DFT results

Substitutional Cl on the O site (ClO) in normal spinel Al2MgO4 was studied in HSE06, where its nearest-neighbour distance dNN of Cl (neighbour: Al), charge +1 equals 2.30 Å and its chlorine displacement from the lattice site in the +1 charge state equals 0.42 Å.
Substitutional Cl on the Sb site (ClSb) in AlSb (F-43m, #216) was studied in r2SCAN+rVV10, where its nearest-neighbour distance dNN of Cl (neighbour: Al), charge 0 equals 2.39 Å, its chlorine displacement from the lattice site in the 0 charge state equals 1.09 Å, its nearest-neighbour distance dNN of Cl (neighbour: Al), charge -2 equals 2.18 Å and its chlorine displacement from the lattice site in the -2 charge state equals 1.50 Å.